rev-vdW-DF2 predicts that the dissociation step *CC(O)CC(O)O → *OC(O)CCO + *C on the (100) facet of Ir has a TS bond distance of the cleaving C–C bond of 2.32 angstrom, an absolute value of the transition-state imaginary frequency, frozen slab of 301 cm^-1, a Q_ads^TS (Bader, net) of -1.01 e and a ΔZPE‡ (forward) of -0.05 eV.